Computed values

rev-vdW-DF2 run on the reaction Rh(acac)(cod)* + H* → Rh(cod)* + Hacac* on Rh(211) precovered with 11.2 H per nm², 1.78 nm² cell, Hacac: acetylacetone (enol), acac: acetylacetonate, cod: 1,5-cyclooctadiene (remark: the barrier may be too high, as the path starts above the reactants' lowest state; the barrier may be too low, as DFT didn't follow the whole path; DFT didn't follow the whole path) finished: breaking Rh-O bond distance at the TS = 2.09 angstrom, O-H bond length in the transition state (forming bond) = 1.38 angstrom, rigid-slab imaginary frequency at the first-order saddle point, given as a positive number = 842 1/cm, Q_ads^TS (Bader, net) = 0.06 e, zero-point vibrational energy correction to the forward reaction barrier = 0.01 eV